DFT results

ZrMo6O20 in P-1 by r²SCAN (remark: without LO-TO splitting) → ω_max(Γ) 1020 cm-1
Na3SnCl7 in Cm by r²SCAN+rVV10 (remark: without LO-TO splitting) → ω_max(Γ) 308 cm-1
Hf2ON2 in P1 by r²SCAN (remark: without LO-TO splitting) → ω_max(Γ) 798 cm-1
RbBaTiTaO6 in Cmc21 by r²SCAN (remark: without LO-TO splitting) → ω_max(Γ) 847 cm-1
CaAlO(BO3) in Pccn by r²SCAN (remark: without LO-TO splitting) → ω_max(Γ) 1400 cm-1
AgAuI2 in Ibam by HSEsol (remark: without LO-TO splitting) → ω_max(Γ) 192 cm-1
Pb4La4Ti7O24 in Cmce by r²SCANh (remark: without LO-TO splitting) → ω_max(Γ) 907 cm-1
SmAcBe2O5 in C2 by r²SCAN (remark: without LO-TO splitting) → ω_max(Γ) 869 cm-1